Pb2Mn2O5 (space group Pnma) by r2SCAN+U → volume per atom 13 Å³ per atom